Simulation summary

Calculations on a N atom occupying a C lattice site (NC) (site 1 of 4) in GeSi₄C₄Sn [P3m1] (substituted fraction x = 1/12) with PBE yield a density of states within about 0.4 eV of the Fermi energy of 0.190 states/eV per atom.